DFT results

Crystal & Space group & Case & observed & Method & Remark & Magnetic moment per atom [μB/atom] \\
\hline
(010)-oriented orthorhombic Co$_{4}$Pt$_{3}$Ni surface & Immm, no. 71 & 9.3 Å film & - & HISS & doubtful: the cells may be in different spin or electronic states, so their differences needn't come from the stated change & 1.27 \\
monoclinic VPt$_{3}$S$_{3}$Se$_{5}$ & Cm, no. 8 & - & - & GAM & - & 0.10 \\
CoNi & Pnma & - & CoNi (Fm-3m): saturation moment per atom = 1.2 μB (extrapolated to 0 K and infinite field, magnetic induction) & HSE06 & - & 1.33 \\
tetragonal USiSe & I4/mmm, no. 139 & - & - & rev-vdW-DF2+SOC & - & 0.37 \\
Gd2Au2Sn & P4/mbm & - & - & PBEsol & - & 2.83 \\
(001)-oriented tetragonal IrIn$_{2}$O$_{6}$ surface & P4$_{2}$/mnm, no. 136 & 19.7 Å film & - & r2SCAN+D3(BJ) & - & 0.22 \\
(100)-oriented tetragonal NdCoSb$_{2}$ surface & P4/nmm, no. 129 & 4.3 Å film & - & mTASK & - & 1.18 \\
Fe3Pt2Ni5 & P4/mmm & - & - & PBEsol & - & 1.15 \\
FeNi6 & R-3 & - & - & r2SCAN+rVV10 & - & 1.04 \\
rock salt NpTe & - & - & - & HSE06 & - & 2.19 \\
HfMoO4 & Cmmm & (100) surface, 10.0 Å film & - & HSE06 & - & 0.33 \\
LaCmCl6 & P-6 & - & - & r2SCAN & - & 0.88 \\
(100)-oriented tetragonal CoCu surface & P4/nmm, no. 129 & 3.6 Å film & - & PBEsol & - & 0.87 \\
(11-20)-oriented rhombohedral MgVN$_{2}$ surface & R-3m, no. 166 & 4.3 Å film & - & PBEsol & - & 0.00 \\
Rh4Ni5 & I4/mmm & (100) surface, 3.9 Å film & - & r2SCAN & - & 1.07 \\
tetragonal Hf$_{5}$Fe$_{4}$Al & P4/mmm, no. 123 & - & - & HSE06 & - & 0.14 \\
SrNi2ZnF8 & Cmmm & (100) surface, 10.2 Å film & - & r2SCAN & - & 0.33 \\
(010)-oriented orthorhombic MgVO$_{3}$ surface & Cmcm, no. 63 & 5.1 Å film & - & r2SCAN+rVV10 & - & 0.20 \\
Mn2Fe3Ni3 & P4mm & - & - & HSE03 & - & 2.41 \\
tetragonal Fe$_{2}$PtNi & I-4m2, no. 119 & - & - & HSE06 & - & 1.94 \\
monoclinic MnGeSe$_{4}$ & P2/m, no. 10 & - & - & r2SCAN & - & 0.46 \\
(110)-oriented tetragonal FeCoPt surface & I4mm, no. 107 & 9.5 Å film & - & LDA & - & 1.56 \\
(110)-oriented cubic Mn$_{2}$FeGa surface & Fm-3m, no. 225 & 8.2 Å film & - & LDA & - & 1.98 \\
(10-10)-oriented rhombohedral Co$_{3}$Zn surface & R-3m, no. 166 & 6.5 Å film & - & HSEsol & - & 1.45 \\